First-principles data

- Mg₂CdSc₆Ga₃ in Cmmm, orthorhombic: GGA-PBEsol lowest q = 0 optical phonon frequency ν_opt (minus sign if imaginary) 53.42 cm^-1
- SrAl₂Te₂Se₂ in Pnc2, orthorhombic: LC-ωPBE theoretical band gap 7.34 eV
- NaCdAs in P-6m2, hexagonal: GGA-PBEsol c33 34.17 GPa, c44 1.25 GPa, VRH Poisson's ratio 0.379
- Ti2Mo2Rh in I4/mmm: r²SCAN (remark: doubtful) bare c-axis plasma frequency ω_p,c 2.317 eV, ρλ along the c-axis 59.17 10⁻¹⁶ Ω m²
- SiGe2 in C2221: r²SCAN max. Γ phonon freq. (computed cell) 405.8 cm^-1, ΔH_mix from the P43212 end members Ge and Si 20.59 meV atom⁻¹
- Li₂SbTe in Amm2, orthorhombic: HSE06 atomic volume 24.4 Å3/atom
- AlAsSiS in P3m1, trigonal: rev-vdW-DF2 hole eff. mass (directional harmonic avg.) 0.430 m_0, arithmetic mean of the Voigt and Reuss shear moduli 20.29 GPa, aggregate Young's modulus Y (VRH) 50.60 GPa, c11 121.5 GPa, c12 27.41 GPa
- Ti₃RuPt₂Fe₃Al₃ in Imm2, orthorhombic: GGA-PBEsol average distance from Pt to its 8 nearest neighbors 2.595 Å
- Al₃PSb₂ in Pmm2, orthorhombic, fixed Ga₃PSb₂ cell: CAM-B3LYP theoretical min. direct gap 3.730 eV
- Ti₂VAu in Ama2, orthorhombic: r²SCAN+SOC (remark: doubtful: it includes the strain energy of another functional's geometry) ΔH_f -0.34 eV per atom
- Ag₂TiS₃ in Cc, monoclinic: PET-OMAD-S (machine-learned potential) bulk modulus 35 GPa
- calcium oxide, biaxial ε_∥ = +1%, (110) plane: r²SCAN theoretical band gap 4.15 eV [lab value: unstrained CaO (Fm-3m): band gap 7.03 eV]
- In2Ga2STe3 in P3m1: HISS theoretical min. direct gap 1.226 eV
- PbO in P213, on the lattice of SnO: GGA-PBEsol theoretical band gap 1.90 eV [lab value: unstrained PbO (α, P4/nmm): band gap 1.96 eV (direct)]
- Sn₃C in P-3m1, trigonal: HSE06 lowest q = 0 optical phonon frequency ν_opt (minus sign if imaginary) -29.17 cm^-1
- CsRb2ReO4 in I-4: GGA-PBEsol (remark: doubtful) electron effective mass m* 2.24 m_0